DFT results

Calculations on the reaction N-H* + Ru(tmm)(CO)3 → N-Ru(CO)3(tmm·H)* (Ru(tmm)(CO)3 = tricarbonyl(trimethylenemethane)ruthenium) at a full inhibitor layer of trichloro(propyl)silane (bound by Si(nPr)Cl3 + H* → SiC3H7Cl2* + HCl; 2.6 per nm²) on amorphous Si3N4 with 4.3×10¹⁴ cm⁻² NH2 and 4.3×10¹⁴ cm⁻² NH (A = 1.16 nm², P = 10 Pa) with transition-state theory on optB88-vdW//r²SCAN+rVV10 (remark: not checked against measurements; a higher saddle may lie on the way; from a constrained structure, not a true saddle; its edge-sharing tetrahedra may be unusually reactive; one patch of a glass that a learned potential made; the product can fall back, so it assumes a further step that takes 1 s; the slab has a lower form; with estimated vibrations) yield a lg(r_net / s⁻¹) per site, competing pathways excluded, T = 150 °C of -36.7, a lg(r_net / s⁻¹) per site, competing pathways excluded, T = 250 °C of -32.3 and a lg(r_net / s⁻¹) per site, competing pathways excluded, T = 350 °C of -29.2.

Calculations on the reaction O-[C3H9Si]* + RuCp2 → O-Ru(C5H5)* + [C3H9Si]C5H5 (RuCp2 = bis(cyclopentadienyl)ruthenium) at a full inhibitor layer of (dimethylamino)trimethylsilane (bound by SiMe3(NMe2) + H* → SiC3H9* + C2H7N; 2.8 per nm²) on a-SiO2 slab with 4.1 surface OH per nm² (A = 1.45 nm², P = 10 Pa) with transition-state theory on optB88-vdW//r²SCAN+rVV10 (remark: not checked against measurements; a higher saddle may lie on the way; one patch of a glass that a learned potential made; the slab has a lower form; with estimated vibrations) yield a lg(r_net / s⁻¹) per site, competing pathways excluded, T = 150 °C of -39.7, a lg(r_net / s⁻¹) per site, competing pathways excluded, T = 250 °C of -32.2 and a lg(r_net / s⁻¹) per site, competing pathways excluded, T = 350 °C of -27.2.

Calculations on the reaction SiMe3(NMe2) → SiMe3* + NMe2* (SiMe3(NMe2) = (dimethylamino)trimethylsilane) on Ru(0001) with 1 ML of H in fcc hollow sites (A = 1.01 nm², P = 10 Pa) with transition-state theory on r²SCAN+rVV10 (remark: this method missed its lab check on sticking probabilities; another reaction may be faster; the product can fall back, so it assumes a further step that takes 1 s; with estimated vibrations) yield a lg(r_net / s⁻¹) per site, competing pathways excluded, T = 150 °C of -22.2, a lg(r_net / s⁻¹) per site, competing pathways excluded, T = 250 °C of -20.5, a lg(r_net / s⁻¹) per site, competing pathways excluded, T = 350 °C of -19.3 and a lg(r_net / s⁻¹) per site, competing pathways excluded, T = 450 °C of -18.5.

Calculations on the reaction O-H* + MoO2Cl2 → O-MoO2Cl* + HCl at a full inhibitor layer of (dimethylamino)trimethylsilane (bound by SiMe3(NMe2) + H* → SiC3H9* + C2H7N; 2.7 per nm²), less one molecule per cell, on a-Al2O3 slab with 7.2 surface OH per nm² (A = 1.11 nm², P = 10 Pa) with transition-state theory on HSE06-D3(BJ)//r²SCAN+rVV10 (remark: not checked against measurements; one patch of a glass that a learned potential made; the slab has a lower form; with estimated vibrations) yield a lg(r_net / s⁻¹) per site, competing pathways excluded, T = 250 °C of 4.2, a lg(r_net / s⁻¹) per site, competing pathways excluded, T = 400 °C of 4.2 and a lg(r_net / s⁻¹) per site, competing pathways excluded, T = 550 °C of 4.1.

With transition-state theory on ωB97M-V//r²SCAN+rVV10, we obtain for the reaction B2H6 → B2H5* + H* on Si0.5Ge0.5(100)-(2×1):Cl (1 Cl per dimer atom) (A = 1.22 nm², P = 10 Pa) (remark: r2SCAN+rVV10 missed its lab check on sticking probabilities; a lower path may exist; one random arrangement of the alloy; the product can fall back, so it assumes a further step that takes 1 s; with estimated vibrations) a lg(r_net / s⁻¹) per site, competing pathways excluded, T = 150 °C of -22.1, a lg(r_net / s⁻¹) per site, competing pathways excluded, T = 250 °C of -17.8, a lg(r_net / s⁻¹) per site, competing pathways excluded, T = 350 °C of -16.5 and a lg(r_net / s⁻¹) per site, competing pathways excluded, T = 450 °C of -15.8.

Calculations on the reaction [C2H3O2]* + AlMe3 → Me* + [C2H3O2]AlMe2* (AlMe3 = trimethylaluminium) at a full inhibitor layer of acetic acid (bound by AcOH → C2H3O2* + ½ H2; 7.4 per nm²), less one molecule per cell, on bare (110) face of tungsten (A = 1.48 nm², P = 10 Pa) with transition-state theory on optB88-vdW//r²SCAN+rVV10 (remark: not checked against measurements; from a constrained structure, not a true saddle; the final products' energy is unknown; with estimated vibrations) yield a lg(r_net / s⁻¹) per site, competing pathways excluded, T = 150 °C of -30.7, a lg(r_net / s⁻¹) per site, competing pathways excluded, T = 250 °C of -25.3 and a lg(r_net / s⁻¹) per site, competing pathways excluded, T = 350 °C of -21.5.

Calculations on the reaction [C5H14NSi]* + CoCp2 → C5H5* + [C5H14NSi]Co(C5H5)* (CoCp2 = bis(cyclopentadienyl)cobalt) at a full inhibitor layer of (dimethylamino)trimethylsilane (bound by SiMe3(NMe2) → SiC5H14N* + ½ H2; 2.0 per nm²) on bare Co(0001) (1.47 nm² cell, gas at 10 Pa) with transition-state theory on optB88-vdW//r²SCAN+rVV10 (remark: not checked against measurements; from a constrained structure, not a true saddle; its electronic state is in doubt; the final products' energy is unknown; with estimated vibrations) yield a lg(r_net / s⁻¹) per site, competing pathways excluded, T = 150 °C of -22.9, a lg(r_net / s⁻¹) per site, competing pathways excluded, T = 250 °C of -18.8 and a lg(r_net / s⁻¹) per site, competing pathways excluded, T = 350 °C of -15.9.

With transition-state theory on r²SCAN+rVV10, we obtain for the reaction MoOCl4 → MoOCl3* + Cl* at a full inhibitor layer of pyridine (bound by pyridine → C5H4N* + ½ H2; 4.6 per nm²) on bare (110) face of molybdenum (A = 1.54 nm², P = 10 Pa) (remark: not checked against measurements; a higher saddle may lie on the way; each molecule is taken to wait as the bound ion; from a constrained structure, not a true saddle; the adsorbed precursor is ionized, so this holds only at about one per cell; the product can fall back, so it assumes a further step that takes 1 s; the top may be a constrained point on the way into the layer; with estimated vibrations) a lg(r_net / s⁻¹) per site, competing pathways excluded, T = 250 °C of -6.5, a lg(r_net / s⁻¹) per site, competing pathways excluded, T = 400 °C of -3.0 and a lg(r_net / s⁻¹) per site, competing pathways excluded, T = 550 °C of -2.5.